Task: estimate the HISS result for V4O2HF7 [P1] (remark: doubtful: the cell and its end members may not have kept one structure).
Answer: E_mix (ref. V2OF4 and V2OH4, both C2/c) -41.51 meV per atom

Task: estimate the DFT-PBEsol result for V4O2H7F [P1] (remark: doubtful: the cell and its end members may not have kept one structure).
Answer: E_mix (ref. V2OF4 and V2OH4, both C2/c) 233.8 meV per atom